Simulation summary

HSE06 gives UPt<sub>4</sub>Sn (No. 216) a volume of 18 Å³/atom.
In experiments on BaS (rock salt, Fm-3m), the band gap is 3.78 eV (indirect). GLLB-SC predicts that BaS (P63mc) has a calculated band gap of 5.6 eV.
vdW-DF3-opt1 predicts that IrPt<sub>4</sub>Al<sub>5</sub> (No. 123) has a density of states within about 0.2 eV of the Fermi level of 0.362 states/eV per atom.
PBEsol predicts that BaYb<sub>2</sub>NiO<sub>5</sub> (No. 71) (under uniaxial strain of -0.75% in the [001] direction) (remark: 4f moments left out) has a density of states within about 0.2 eV of the Fermi level of 0.288 states/eV per atom, a spin polarisation near the Fermi level of -65.79 % and a largest spin moment on one atom of 0.885 μB.
PET-OMat-S (machine-learned potential) gives AgFe<sub>2</sub>GaTe<sub>4</sub> (No. 1) (remark: not the ground state) a shear modulus (Hill average) of 12.34 GPa, a Young's modulus (Hill average) of 33.47 GPa, a highest zone-centre vibration of the computed cell of 199.3 cm⁻¹, an energy relative to the I-42m order of 7.656 meV/atom, a Poisson's ratio (Hill average) of 0.356 and a longitudinal speed of sound in a polycrystal of 3.156 km/s.
PET-MAD-S 1.6 (machine-learned potential) predicts that AgAl<sub>6</sub>Sn (No. 123) has a volume of 17 Å³/atom.
PBEsol+DMFT gives Cr<sub>3</sub>Se<sub>4</sub> (No. 2) ((001)-plane biaxial strain: +3%, cell clamped out of plane) a largest lasting moment of a d shell in the paramagnet of 3.539 μB and a largest instantaneous moment of a d shell of 3.740 μB.
LDA+U gives MgSnF<sub>6</sub> (magnesium hexafluorostannate) (No. 225) a mean electron mass of 1.20 m_e.
HSE06 gives Be2CdSe3 (Cc) a volume of 20 Å³/atom.
r2SCAN predicts that HgPb<sub>2</sub>Sn<sub>2</sub>Te<sub>5</sub> (No. 160) has a density of states within about 0.2 eV of the Fermi level of 0.185 states/eV per atom.
MACE-MPA-0 (machine-learned potential) predicts that Co<sub>4</sub>PdFe (No. 25) has a volume of 12 Å³/atom.
PBEsol gives Mg2Nb2Sc (I4/mmm) a volume of 20 Å³/atom.
PBEsol predicts that SrNbNO2 (I4/mcm) has a bulk modulus of 184 GPa.
PBEsol gives Ba<sub>2</sub>Sb<sub>2</sub>O<sub>7</sub> (No. 12) a volume of 20 Å³/atom.
PBEsol+D3(BJ) predicts that P2O2Se (I4/mmm) has a density of states within about 0.2 eV of the Fermi level of 0.133 states/eV per atom.
PBEsol predicts that Mg<sub>6</sub>Co<sub>2</sub>Ag (No. 164) has a transverse speed of sound in a polycrystal of 2.615 km/s and an elastic Debye temperature of 340.7 K.